{"formula": "CoNiAu2Sn8", "sg": "No. 139", "xc": "AM05", "remark": "doubtful: it includes the strain energy of another functional's geometry", "mixing enthalpy with respect to P4/mmm CoAuSn4 and P4/mmm NiAuSn4 [meV atom⁻¹]": -0.920}